Calculations on an isolated Mg atom adsorbed on the bare (10-10) facet of wurtzite ZnO with r²SCAN+rVV10 (remark: the adatom is metastable, as it's lower once it enters or rearranges the surface) yield a shortest distance to an O atom at the most stable adsorption site of 1.97 Å, a height h at the preferred adsorption site, above the top atom of the clean surface of 1.42 Å, a Bader partial charge at the energetically preferred site of 1.16 e and an adatom spin moment magnitude (Hirshfeld) at the preferred adsorption site of 0.00 Bohr magnetons.